Calculated properties

Q: What does PET-MAD-S 1.6+D3(BJ) (machine-learned potential) give for SiH (space group P$\bar{3}$m1) (-2% biaxial strain in the (0001) plane)?
A: The energy relative to the unstrained cell is 5.474 meV/atom and the mean in-plane stress, positive in tension is -2.658 GPa.

Task: estimate the PBE result for LaAlTa$_2$S$_8$ (space group Cm) (-2% biaxial strain in the (001) plane).
Answer: energy relative to the unstrained cell 5.896 meV/atom and mean in-plane stress, positive in tension -1.952 GPa

Task: estimate the SevenNet-0 (machine-learned potential) result for NaLa$_2$FeO$_6$ (space group R$\bar{3}$) (-1% biaxial strain in the (11-20) plane).
Answer: energy relative to the unstrained cell 0.716 meV/atom and mean in-plane stress, positive in tension -1.019 GPa

Task: estimate the PBEsol result for SiO$_2$ (space group P1) (+0.5% biaxial strain in the (001) plane).
Answer: energy relative to the unstrained cell 0.149 meV/atom and mean in-plane stress, positive in tension 0.399 GPa

Q: What does PET-OMat-S (machine-learned potential) give for MnFe$_2$CoNi$_8$ (space group Pmm2) (-2.4% uniaxial strain along [010])?
A: The energy relative to the unstrained cell is 2.991 meV/atom and the uniaxial stress, positive in tension is -3.496 GPa.

Task: estimate the PBE result for CdZn$_5$O$_6$ (space group Cm) (-1.5% biaxial strain in the (010) plane).
Answer: energy relative to the unstrained cell 3.099 meV/atom and mean in-plane stress, positive in tension -2.409 GPa

Task: estimate the PET-MAD-S 1.6 (machine-learned potential) result for ordered AgTa$_{0.5}$Nb$_{0.5}$O$_3$ (space group R3) (-1.5% biaxial strain in the (0001) plane).
Answer: energy relative to the unstrained cell 4.404 meV/atom and mean in-plane stress, positive in tension -4.119 GPa

Task: estimate the PET-OMat-S (machine-learned potential) result for SrCaTiMnO6 (space group Pmmm) (+1.5% biaxial strain in the (001) plane, other dimensions held).
Answer: energy relative to the unstrained cell 5.843 meV/atom and mean in-plane stress, positive in tension 5.163 GPa

Q: What does MACE-MPA-0 (machine-learned potential) give for K$_3$CO$_3$F (space group R$\bar{3}$c) (+2% biaxial strain in the (10-10) plane, other dimensions held)?
A: The energy relative to the unstrained cell is 2.544 meV/atom and the mean in-plane stress, positive in tension is 1.117 GPa.

Q: What does r2SCAN+D3(BJ) give for BiSbSeTe2 (space group C2/m) (-0.8% biaxial strain in the (100) plane)?
A: The energy relative to the unstrained cell is 1.044 meV/atom and the mean in-plane stress, positive in tension is -0.647 GPa.

Task: estimate the rev-vdW-DF2 result for Al2CTe (space group R3m) (+1.5% shear strain between [1-100] and [0001]).
Answer: energy relative to the unstrained cell 0.310 meV/atom and shear stress 0.342 GPa

Q: What does LDA give for ordered In$_{0.2}$Ga$_{0.8}$P$_{0.8}$Sb$_{0.2}$ (space group R3m) (-0.5% uniaxial strain along [0001])?
A: The energy relative to the unstrained cell is 0.228 meV/atom and the uniaxial stress, positive in tension is -0.667 GPa.